Simulation summary

(CH₃)₂NNH₂(ads) → CH₃N(CH₂)NH₂(ads) + H(ads) on Ir(111) at a Cl precoverage of 7.8 nm⁻², in-plane cell area 1.03 nm² | harmonic transition-state theory on RPBE//rev-vdW-DF2 (remark: the search may have missed a lower arrangement of the layer; any barrier to entering the layer is left out; may be too fast, as any rise to the separated fragments isn't counted) | log10 of the reaction probability per collision from the gas (300 °C, if the layer doesn't block it): -20.0
reaction Ru(tmm)(CO)3* → Ru(tmm)(CO)2* + CO* on Ru(10-15) precovered with 2.4 tmm per nm², 1.69 nm² cell, tmm: trimethylenemethane | harmonic transition-state theory on r2SCAN+rVV10//rev-vdW-DF2 (remark: the same calculation in rev-vdW-DF2 missed its lab check on clean surfaces' barriers; may be too fast, as any rise to the separated fragments isn't counted) | log10 of the reaction probability per collision from the gas (300 °C, if the layer doesn't block it): 0.0
reaction Ni(iPr-amd)2* → Ni(iPr-amd)* + iPr-amd* on Ni/Si-terminated NiSi(111) precovered with 3.9 CH3 per nm², 1.54 nm² cell, iPr-amd: N,N'-diisopropylacetamidinate | harmonic transition-state theory on rev-vdW-DF2 (remark: this method missed its lab check on clean surfaces' barriers; the surface itself rearranges; the layer rearranges into a higher form than its reference, and a lower one may exist; a lower path may have been missed; any barrier to entering the layer is left out; may be too fast, as any rise to the separated fragments isn't counted) | log10 of the reaction probability per collision from the gas (300 °C, if the layer doesn't block it): -5.2
the reaction Ru(dmbd)(CO)3* → Ru(CO)3* + dmbd* on Al-terminated RuAl(100) precovered with 4.3 C2H5 per nm², 1.61 nm² cell, dmbd: 2,3-dimethylbutadiene | harmonic transition-state theory on RPBE//rev-vdW-DF2 (remark: a lower path may have been missed; DFT didn't follow the whole path; may be too fast, as any rise to the separated fragments isn't counted) | log10 of the reaction probability per collision from the gas (300 °C, if the layer doesn't block it): -32.6
reaction Ni(tmeda)Cl2* → NiCl2* + tmeda* on Al/Ni-terminated NiAl(110) precovered with 3.0 CH3CH(CH2)CH3 per nm², 1.64 nm² cell, tmeda: tetramethylethylenediamine | harmonic transition-state theory on r2SCAN+rVV10//rev-vdW-DF2 (remark: the same calculation in rev-vdW-DF2 missed its lab check on clean surfaces' barriers; the path may rise further; any barrier to entering the layer is left out; only an estimate, as no saddle converged; may be too fast, as any rise to the separated fragments isn't counted; may be bound too weakly, as this method favours another spin) | log10 of the reaction probability per collision from the gas (300 °C, if the layer doesn't block it): -0.9
reaction TiCpCl3* → Ti(cyclo[CCHCHCHCH])Cl3* + H* on Al-terminated Al3Ti(110) precovered with 8.6 Cl per nm², in-plane cell area 1.4 nm² | harmonic transition-state theory on optB88-vdW//rev-vdW-DF2 (remark: the same calculation in rev-vdW-DF2 missed its lab check on clean surfaces' barriers; the surface itself rearranges; the layer rearranges into a higher form than its reference, and a lower one may exist; may include a further rebuilding of the surface; the layer is metastable; may be too fast, as any rise to the separated fragments isn't counted) | log10 of the reaction probability per collision from the gas (300 °C, if the layer doesn't block it): -16.7
the reaction SiH3Cl* → SiH2Cl* + H* on Si-terminated tetragonal MoSi2(112) precovered with 8.1 Cl per nm², 1.24 nm² cell | harmonic transition-state theory on r2SCAN+rVV10//rev-vdW-DF2 (remark: the same calculation in rev-vdW-DF2 missed its lab check on clean surfaces' barriers; the layer has a lower arrangement that the search missed; the surface itself rearranges; the layer rearranges into a higher form than its reference, and a lower one may exist; may include a further rebuilding of the surface) | log10 of the reaction probability per collision from the gas (300 °C, if the layer doesn't block it): -15.8
reaction Ni(CH2CHCH2)(Cp)* → Ni(CH2CHCH2)* + (Cp)* on Ni-terminated δ-Ni2Si(100) (axes b < a < c) precovered with 2.9 N(CH3)2 per nm², in-plane cell area 1.05 nm² | harmonic transition-state theory on rev-vdW-DF2 (remark: this method missed its lab check on clean surfaces' barriers; the barrier may be too high, as the path starts above the reactants' lowest state; the layer rearranges into a higher form than its reference, and a lower one may exist; may be too fast, as any rise to the separated fragments isn't counted) | log10 of the reaction probability per collision from the gas (300 °C, if the layer doesn't block it): -4.2
dissociation of adsorbed N₂H₄ into 2 adsorbed NH₂ on Mo(321) at a Br precoverage of 6.3 nm⁻², in-plane cell area 1.11 nm² | harmonic transition-state theory on r2SCAN+rVV10//rev-vdW-DF2 (remark: the same calculation in rev-vdW-DF2 missed its lab check on clean surfaces' barriers; any barrier to entering the layer is left out) | log10 of the reaction probability per collision from the gas (300 °C, if the layer doesn't block it): 0.0
the reaction Al(CH3)2Cl* → Al(CH3)2* + Cl* on Al-terminated Al3Ta(110) precovered with 17.9 Ta per nm², 1.4 nm² cell | harmonic transition-state theory on RPBE//rev-vdW-DF2 (remark: no saddle was found on the path; may be too fast, as any rise to the separated fragments isn't counted) | log10 of the reaction probability per collision from the gas (300 °C): 0.0
splitting of surface-bound SiH₃Cl into adsorbed SiH₂Cl and one hydrogen adatom on the silicon-terminated (111) face of CoSi₂ precovered with 9.9 chlorine atoms per square nanometer, in-plane cell area 1.12 nm² | harmonic transition-state theory on r2SCAN+rVV10//rev-vdW-DF2 (remark: the same calculation in rev-vdW-DF2 missed its lab check on clean surfaces' barriers; the layer has a lower arrangement that the search missed; the surface itself rearranges; the layer rearranges into a higher form than its reference, and a lower one may exist; may include a further rebuilding of the surface; DFT didn't follow the whole path) | log10 of the reaction probability per collision from the gas (300 °C, if the layer doesn't block it): -19.2
reaction Co(acac)2* → Co(CH3C(O)CHC(CH2)O)(acac)* + H* on Co/Si-terminated CoSi(100) precovered with 14.1 Si per nm², 1.56 nm² cell, acac: acetylacetonate | harmonic transition-state theory on r2SCAN+rVV10//rev-vdW-DF2 (remark: the same calculation in rev-vdW-DF2 missed its lab check on clean surfaces' barriers; the surface itself rearranges; the slab's lower magnetic state isn't used; may be too fast, as any rise to the separated fragments isn't counted; may be bound too weakly, as this method favours another spin) | log10 of the reaction probability per collision from the gas (300 °C): -0.1
reaction Sc(Me-amd)Cp2* → Sc(cyclo[CCHCHCHCH])(Me-amd)(Cp)* + H* on Al/Sc-terminated Al3Sc(111) precovered with 10.3 Sc per nm², 2.03 nm² cell, Me-amd: N,N'-dimethylacetamidinate | harmonic transition-state theory on optB88-vdW//rev-vdW-DF2 (remark: the same calculation in rev-vdW-DF2 missed its lab check on clean surfaces' barriers; the barrier may be far too high, as the path may not begin at the reactant's lowest pose; the surface itself rearranges; the program warned about an electronic state; the barrier may be far too high, as the top wasn't joined to the reactant; no saddle, as the path falls straight to the products; may be too fast, as any rise to the separated fragments isn't counted) | log10 of the reaction probability per collision from the gas (300 °C): 0.0
reaction Ti(CH3)2Cp2* → Ti(CH3)2(Cp)* + (Cp)* on Si-terminated C54-TiSi2(111) precovered with 13.2 H per nm², in-plane cell area 1.82 nm² | harmonic transition-state theory on rev-vdW-DF2 (remark: this method missed its lab check on clean surfaces' barriers; the layer has a lower arrangement that the search missed; the surface itself rearranges; counts from the reactant's rearranged layer; the top may be too high, as its layer is in a higher form than the reactant's; the search may have missed a lower arrangement of the layer; may include a further rebuilding of the surface; a lower path may have been missed; may be too fast, as any rise to the separated fragments isn't counted) | log10 of the reaction probability per collision from the gas (300 °C, if the layer doesn't block it): -15.3
reaction IrCl(CO)3* → Ir(CO)3* + Cl* on Si-terminated IrSi(011) (axes b < a < c) precovered with 3.8 N(CH3)2 per nm², in-plane cell area 1.57 nm² | harmonic transition-state theory on RPBE//rev-vdW-DF2 (remark: any barrier to entering the layer is left out; may be too fast, as any rise to the separated fragments isn't counted) | log10 of the reaction probability per collision from the gas (300 °C, if the layer doesn't block it): -12.5
elementary step CO₂* → CO* + O* on the CO-precovered (3.0 per nm²) Si-terminated Mo₃Si(110) surface, in-plane cell area 1.35 nm² | harmonic transition-state theory on RPBE//rev-vdW-DF2 (remark: any barrier to entering the layer is left out) | log10 of the reaction probability per collision from the gas (300 °C, if the layer doesn't block it): -7.9
reaction HF* → F* + H* on Si-terminated PtSi(011) (axes b < a < c) precovered with 5.7 F per nm², in-plane cell area 1.58 nm² | harmonic transition-state theory on RPBE//rev-vdW-DF2 (remark: the surface itself rearranges; counts from the reactant's rearranged layer; the top may be too high, as its layer is in a higher form than the reactant's) | log10 of the reaction probability per collision from the gas (300 °C, if the layer doesn't block it): -13.5
SiH₃N(CH₃)₂(ads) → N(CH₃)₂(ads) + SiH₃(ads) on the Si-terminated (101̄2) surface of NbSi₂ at a CH₃O precoverage of 3.9 nm⁻², in-plane cell area 1.53 nm² | harmonic transition-state theory on rev-vdW-DF2 (remark: this method missed its lab check on clean surfaces' barriers; only an estimate, as no saddle converged; may be too fast, as any rise to the separated fragments isn't counted; further bonds break past the saddle) | log10 of the reaction probability per collision from the gas (300 °C, if the layer doesn't block it): 0.0
elementary step RhCl(CO)₂* → RhCl(CO)* + CO* over Rh(211) in the presence of 7.5 preadsorbed NH species per nm², in-plane cell area 1.07 nm² | harmonic transition-state theory on r2SCAN+rVV10//rev-vdW-DF2 (remark: the same calculation in rev-vdW-DF2 missed its lab check on clean surfaces' barriers; the layer rearranges into a higher form than its reference, and a lower one may exist; the slab's lower magnetic state isn't used; may be too fast, as any rise to the separated fragments isn't counted) | log10 of the reaction probability per collision from the gas (300 °C, if the layer doesn't block it): 0.0
SiH₃Cl(ads) → SiH₂Cl(ads) + H(ads) on WSi₂(112) (tetragonal, Si termination, Br precoverage 6.4 nm⁻²), in-plane cell area 1.24 nm² | harmonic transition-state theory on optB88-vdW//rev-vdW-DF2 (remark: the same calculation in rev-vdW-DF2 missed its lab check on clean surfaces' barriers; the layer has a lower arrangement that the search missed; the surface itself rearranges; the layer rearranges into a higher form than its reference, and a lower one may exist) | log10 of the reaction probability per collision from the gas (300 °C, if the layer doesn't block it): -11.3
reaction Cu(hfac)(cod)* → Cu(cyclo[CCH2CH2CHCHCH2CH2CH])(hfac)* + H* on Al-terminated θ-CuAl2(001) precovered with 13.7 H per nm², 1.83 nm² cell, cod: 1,5-cyclooctadiene, hfac: hexafluoroacetylacetonate | harmonic transition-state theory on RPBE//rev-vdW-DF2 (remark: the barrier may be too high, as the path starts above the reactants' lowest state; the surface itself rearranges; the layer rearranges into a higher form than its reference, and a lower one may exist; may include a further rebuilding of the surface; a lower path, on which other bonds change too, may exist; any barrier to entering the layer is left out; may be too fast, as any rise to the separated fragments isn't counted) | log10 of the reaction probability per collision from the gas (300 °C, if the layer doesn't block it): -29.8
reaction Rh(CH2CHCH2)(CO)2* → Rh(CO)2* + CH2CHCH2* on Si-terminated MnP-type RhSi(011) (axes b < a < c) precovered with 12.6 H per nm², in-plane cell area 1.58 nm² | harmonic transition-state theory on RPBE//rev-vdW-DF2 (remark: the surface itself rearranges; the layer rearranges into a higher form than its reference, and a lower one may exist; only an estimate, as no saddle converged; may be too fast, as any rise to the separated fragments isn't counted) | log10 of the reaction probability per collision from the gas (300 °C, if the layer doesn't block it): -13.2